| Crystal | System | Theory | Remark | Result |
|---|---|---|---|---|
| amorphous Si3N4 with surface densities of 4.3 NH2 and 4.3 NH per nm² | reaction N-H* + Si2Cl6 → N-Si(SiCl3)Cl2* + HCl, cell footprint 1.16 nm², gas pressure set to 10 Pa | transition-state theory on HSE06-D3(BJ)//r2SCAN+rVV10 | r2SCAN+rVV10 missed its lab check on sticking probabilities; its edge-sharing tetrahedra may be unusually reactive; one patch of a glass that a learned potential made; the slab has a lower form | lg of the reactive collision probability at the surface at 250 °C -0.1 |
| clean TiN (100) facet | reaction MoCl5 → MoCl4* + Cl* at a full inhibitor layer of hexanethiol (bound by HexSH → C6H13S* + ½ H2; 5.6 per nm²), less one molecule per cell,, cell footprint 1.78 nm², gas pressure set to 10 Pa | transition-state theory on r2SCAN+rVV10 | not checked against measurements; from a constrained structure, not a true saddle; the inhibitors move aside, over an unknown barrier; the top may be a constrained point on the way into the layer; with estimated vibrations | lg of the reactive collision probability at the surface at 400 °C -0.1 |
| clean Ru(0001) | reaction HfCp(NMe2)3 → C11H22HfN3* + H* (by C-H scission; HfCp(NMe2)3 = (cyclopentadienyl)tris(dimethylamido)hafnium) at a full inhibitor layer of CF3COOH (bound by CF3COOH → C2O2F3* + ½ H2; 6.3 per nm²), cell footprint 1.57 nm², gas pressure set to 10 Pa | transition-state theory on optB88-vdW//r2SCAN+rVV10 | not checked against measurements; from a constrained structure, not a true saddle; the inhibitors move aside, over an unknown barrier; with estimated vibrations | lg of the reactive collision probability at the surface at 250 °C -52.3 |
| the gas-phase protolysis TiCl4 + (CH3)3CNH2 → Ti((CH3)3CNH)Cl3 + HCl | - | transition-state theory with Eckart tunneling on ωB97M-V//ωB97X-D3(BJ) | this method missed its lab check on rates | log10 of the per-collision reaction probability at 100 °C in the high-pressure limit -13.0; log10 of the per-collision reaction probability at 200 °C in the high-pressure limit -11.4; log10 of the per-collision reaction probability at 300 °C in the high-pressure limit -10.4; log10 of the per-collision reaction probability at 400 °C in the high-pressure limit -9.6 |